DFT results

We ran HSE03 on orthorhombic BeCu₂SiSe₂S₂ (Amm2) ((1+1) SL) (remark: doubtful: the cells may differ in a second way, such as a distortion that only some of them made, so their differences needn't come from the stated change) and found that its computed energy band gap is 0.49 eV.
When cubic Hf₂FeIr (Fm3̄m) is calculated with SCAN+rVV10, the near-Fermi-level density of states (DOS, window half-width ≈ 0.4 eV) is 0.413 states/eV per atom, the spin polarization near E_F is 43.49 % and the largest on-site spin moment is 1.629 μB.
When orthorhombic Ni₄Au (Immm) is calculated with MACE-MPA-0 (machine-learned potential), the modulus of rigidity (Hill average) is 66.40 GPa, the Hill Young's modulus E_H is 177.2 GPa, the polycrystalline Poisson's ratio ν (Hill average) is 0.334, the isotropic aggregate V_P is 4.801 km/s, the transverse acoustic velocity v_T in polycrystalline form is 2.395 km/s and the θ_D from the mean sound velocity is 345.8 K.
When rhombohedral ZnGeP₂ (R3m) is calculated with DFT-r2SCAN, the heat of formation is -0.19 eV atom⁻¹. Experiment gives ZnGeP2 (I-42d) a formation enthalpy of -96.7 kJ/mol.